First-principles data

* Nb2Pt9Al (space group P4/mmm): DFT (r2SCAN) E_form -0.68 eV per atom
* CsPuGeS4 (space group P-1): r2SCAN+rVV10 E_form -1.40 eV per atom
* K2HgTeSe (space group P21/m): r2SCAN+rVV10 E_form -0.92 eV per atom
* C18H17ClN2O2 (space group P-1): r2SCAN+rVV10 E_form -0.08 eV per atom
* TiMo3B4 (space group Amm2): DFT (r2SCAN) E_form -0.69 eV per atom
* Sc6Cu5Zn (space group Cmmm): DFT (r2SCAN) E_form -0.29 eV per atom
* SrYRh2 (space group P4/mmm): DFT (r2SCAN) E_form -0.50 eV per atom
* TiVCu (space group P4/nmm): DFT (r2SCAN) E_form -0.10 eV per atom
* KZnVCl6 (space group C2/c): r2SCAN+U+rVV10 E_form -1.61 eV per atom
* Ta3Si (space group Pnma): DFT (r2SCAN) E_form -0.39 eV per atom [expt.: Ta3Si (P42/n): formation enthalpy = -154 kJ/mol (298 K)]
* Ba2Ga (space group Pnma): DFT (r2SCAN) E_form -0.31 eV per atom
* La3BiN (space group P63/mmc): r2SCAN+rVV10 E_form -1.20 eV per atom